DFT results

zinc-blende gallium arsenide, As_Ga–Ga_As, charge -1, spin 1/2, about C3v symmetry, nucleus: As with 4 Ga at 2.45 to 2.46 Å, 3.93 Å from the atom with the most spin, mean of 6 alike by DD-PBE0 on HSE06 geometries (remark: this charge is never the stable one; rough, as it's sensitive to the k-mesh) => quadrupole coupling eQVzz/h of ⁷⁵As 6.16 MHz